Calculated properties

Crystal  Symmetry  Method  Shear modulus G [GPa]  Tensile modulus [GPa]
fergusonite LaNbO4  C2/c  r2SCAN  39  103
LaRuSn2  Cmcm, #63  PBE  33  88
Ag4Sc  I4/m, #87  PBE  36.6  97
O8Ta2ZnZr  P2, #3  r2SCAN  67  178
TbZn2  Imma  PBE  34.5  88
BaPtSi  P2_13, #198  r2SCAN  31  83
K2AgP  Cmcm  r2SCAN+rVV10  14  36
NaSbO2(OH)2  Pnc2  r2SCAN+rVV10  59  146